DFT results

Task: estimate the HISS result for an O dangling bond (backed by one Al) with added H near the interface of amorphous Al2O3 on monolayer MoS2 (0.3 Å into the amorphous Al2O3 from interface 2) (remark: one site in one model; includes a wider rearrangement of the stack; a lower structure may be missing; not checked against measurements).
Answer: H binding energy vs. the free atom, positive when bound, EF at the 1L-MoS2 mid-gap 4.18 eV

Q: What does HISS give for defect complex of N_O and H near the interface of amorphous Al2O3 on amorphous InGaZnO4 (2.7 Å into the amorphous Al2O3 from interface 1) (remark: one site in one model; includes a wider rearrangement of the stack; the passivant doesn't stay bonded at the defect; not checked against measurements)?
A: The H binding energy at fixed charge state q = +3 (free-atom reference, positive = bound) is 3.74 eV and the H binding energy at fixed charge state q = +2 (free-atom reference, positive = bound) is 3.14 eV.

Task: estimate the hybrid DFT (HSE06) result for an N dangling bond back-bonded to two Si with H added, near the interface of Si3N4 with the polar faces of Al0.25Ga0.75N (2.8 Å into the amorphous Si3N4 from interface 1, the metal face, (0001), of Al0.25Ga0.75N against Si3N4) (remark: one site in one model; a lower structure may be missing; not checked against measurements).
Answer: H binding energy at fixed charge state q = 0 (free-atom reference, positive = bound) 4.83 eV, H binding energy Eb (free-atom reference, positive if bound, EF at Al0.25Ga0.75N midgap) 4.44 eV and E_bind(H) (isolated-atom reference, exothermic positive, EF = E_CBM of Al0.25Ga0.75N) 2.58 eV

Task: estimate the hybrid DFT (HSE06) result for an O vacancy with added H near the interface of SiO2 on the polar faces of 4H-SiC (2.6 Å into the amorphous SiO2 from interface 1, the Si face, (0001), of 4H-SiC against SiO2) (remark: one site in one model; the carrier is trapped on other atoms nearby; the passivant doesn't stay bonded at the defect; not checked against measurements).
Answer: H binding energy at fixed charge state q = +1 (free-atom reference, positive = bound) 3.51 eV

Task: estimate the DFT (r2SCAN) result for a Si vacancy with added H near the interface of Si3N4 on Si(001) (3.8 Å into the Si from interface 1) (remark: one site in one model; the defect moves or rebonds away from this site; includes a wider rearrangement of the stack; its rebonding leaves an atom further out short of a bond; the passivant doesn't stay bonded at the defect; not checked against measurements).
Answer: binding energy relative to an isolated H atom with the Fermi level at Si midgap (positive = bound) 2.60 eV

Q: What does HISS give for P on Si's site with added H near the interface of HfSiO4 on Si(001) (3.2 Å into the Si from interface 1, the upper (001) face of Si against HfSiO4) (remark: one site in one model; not checked against measurements)?
A: The H binding energy at fixed charge state q = 0 (free-atom reference, positive = bound) is 2.34 eV and the binding energy relative to an isolated H atom with the Fermi level at the Si conduction band minimum (positive = bound) is 2.33 eV.

Q: What does HISS give for defect complex of N_O and H near the interface of amorphous HfO2 on amorphous InGaZn4O7 (0.5 Å into the amorphous InGaZn4O7 from interface 1) (remark: one site in one model; the defect moves or rebonds away from this site; its depth differs with its charge; the passivant doesn't stay bonded at the defect; includes a wider rearrangement of the stack; not checked against measurements)?
A: The detachment energy of hydrogen as a free atom when the Fermi level lies at the valence band edge of amorphous InGaZn4O7 is 5.22 eV and the dissociation energy for release of a free H atom, EF at midgap of a-InGaZn4O7 is 3.52 eV.

Task: estimate the HISS result for V_O + H near the Al2O3/GaN(0001) interface (2.7 Å into the amorphous Al2O3 from interface 1, the Ga face, (0001), of GaN against Al2O3) (remark: one site in one model; a nearby site is lower; a lower state of another sort isn't counted; includes a wider rearrangement of the stack; not checked against measurements).
Answer: E_bind(H) (isolated-atom reference, exothermic positive, EF = E_CBM of GaN) 2.79 eV

Task: estimate the HISS result for N on O's site with added H near the interface of amorphous Al2O3 on β-Ga2O3(-201) (3.3 Å into the β-Ga2O3 from interface 1) (remark: one site in one model; includes a wider rearrangement of the stack; an unsure charge correction; the passivant doesn't stay bonded at the defect; not checked against measurements).
Answer: H binding energy at fixed charge state q = +5 (free-atom reference, positive = bound) 4.43 eV and binding energy (positive if bound) relative to a free H atom (Fermi level at the VBM of β-Ga2O3) 4.94 eV

Task: estimate the DFT (r2SCAN) result for a Ga dangling bond with N_3 back-bonding and an added H, near the Si3N4-on-GaN(1-100) interface (0.6 Å into the GaN from interface 1) (remark: one site in one model; a lower structure may be missing; not checked against measurements).
Answer: H binding energy at fixed charge state q = 0 (free-atom reference, positive = bound) 3.03 eV, H binding energy Eb (free-atom reference, positive if bound, EF at GaN midgap) 1.77 eV and E_bind(H) (isolated-atom reference, exothermic positive, EF = E_CBM of GaN) 2.95 eV

Q: What does hybrid DFT (HSE06) give for V_O + H near the SiO2/GaN(1-100) interface (0.7 Å into the amorphous SiO2 from interface 1) (remark: one site in one model; not checked against measurements)?
A: The H binding energy at fixed charge state q = +1 (free-atom reference, positive = bound) is 3.51 eV, the H binding energy Eb (free-atom reference, positive if bound, EF at GaN midgap) is 3.10 eV and the E_bind(H) (isolated-atom reference, exothermic positive, EF = E_CBM of GaN) is 1.50 eV.

Q: What does HISS give for an O dangling bond (backed by one Si) with added H near the interface of SiO2 on Si(001) under 1.5% biaxial compression (5.4 Å into the amorphous SiO2 from interface 1) (remark: one site in one model; a nearby site is lower; a lower state of another sort isn't counted; a lower structure may be missing; the same calculation in HSE06 missed its lab check)?
A: The binding energy relative to an isolated H atom with the Fermi level at Si midgap (positive = bound) is 4.93 eV and the binding energy relative to an isolated H atom with the Fermi level at the Si conduction band minimum (positive = bound) is 4.32 eV.

Q: What does HISS give for B on Si's site with added H near the interface of HfO2/SiO2 on Si0.75Ge0.25(001) strained to Si (0.0 Å into the Si0.75Ge0.25 from interface 1, the upper (001) face of Si0.75Ge0.25 against SiO2) (remark: one site in one model; not checked against measurements)?
A: The H binding energy at fixed charge state q = 0 (free-atom reference, positive = bound) is 3.26 eV, the binding energy (BE) relative to gas-phase atomic H (EF − E_VBM = 0 in Si0.75Ge0.25, positive means bound) is 3.26 eV, the H binding energy Eb (free-atom reference, positive if bound, EF at Si0.75Ge0.25 midgap) is 3.26 eV and the E_bind(H) (isolated-atom reference, exothermic positive, EF = E_CBM of Si0.75Ge0.25) is 2.69 eV.

Task: estimate the hybrid DFT (HSE06) result for near-interfacial V_O defect with one H atom added, a-HfO2 on a-SiO2 (0.8 Å into the amorphous SiO2 from interface 1) (remark: one site in one model; includes a wider rearrangement of the stack; not checked against measurements).
Answer: H binding energy at fixed charge state q = -1 (free-atom reference, positive = bound) 4.32 eV

Q: What does hybrid DFT (HSE06) give for the H-decorated V_O near the interface of Hf0.5Zr0.5O2/SiO2/Si(001) (0.1 Å into the amorphous SiO2 from interface 2, the first interface of SiO2 with Hf0.5Zr0.5O2) (remark: one site in one model; the passivant doesn't stay bonded at the defect; its depth differs with its charge; not checked against measurements)?
A: The H binding energy at fixed charge state q = +2 (free-atom reference, positive = bound) is 1.03 eV.